PBEsol predicts that the band of the O-H stretch of weakly hydrogen-bonded OH bonded to Si (the higher in wavenumber of 2 such; 3 modes per cell) at the reacting site before the step O-H* + HfI4 → O-HfI3* + HI on α-cristobalite SiO2(101) surface with 4.9 single silanol groups per nm² (lateral cell size 1.6 nm²) (remark: such values missed their lab check in r2SCAN+rVV10) has a harmonic wavenumber (intensity-weighted mean) of 3588 cm-1.